Task: estimate the r2SCAN meta-GGA result for tetragonal NbWReC in P4/nmm.
Answer: net magnetization 0.00 Bohr magnetons per atom

Task: estimate the DFT (PBE) result for V5Fe2B12 in Immm.
Answer: net magnetization 0.10 Bohr magnetons per atom

Task: estimate the r2SCAN+rVV10 result for rhombohedral Tl2Sb2S in R3m.
Answer: net magnetization 0.00 Bohr magnetons per atom

Task: estimate the r2SCAN+D4 result for tetragonal SbPCl4F6 in P4/n.
Answer: net magnetization 0.00 Bohr magnetons per atom

Task: estimate the r2SCAN meta-GGA result for monoclinic Na11Mn8(PO4)P8 in C2.
Answer: net magnetization 0.00 Bohr magnetons per atom

Q: What does r2SCANh give for spinel CdAl2O4?
A: The net magnetization is 0.00 Bohr magnetons per atom.

Q: What does r2SCAN meta-GGA give for VTcB2 in Imma?
A: The net magnetization is 0.00 Bohr magnetons per atom.

Q: What does r2SCAN+rVV10 give for tetragonal KLi4BaSb3 in P4/mmm?
A: The net magnetization is 0.00 Bohr magnetons per atom.

Task: estimate the r2SCAN meta-GGA result for high-temperature clinopyroxene LiCrSi2O6.
Answer: net magnetization 0.00 Bohr magnetons per atom

Q: What does r2SCAN meta-GGA give for Be18Al2C9N2 in R3m?
A: The net magnetization is 0.00 Bohr magnetons per atom.

Task: estimate the DFT (PBE) result for monoclinic Re3S2I2Br3 in C2/m.
Answer: net magnetization 0.00 Bohr magnetons per atom

Q: What does HSE06 hybrid DFT give for KSiBO4 in P31c?
A: The net magnetization is 0.00 Bohr magnetons per atom.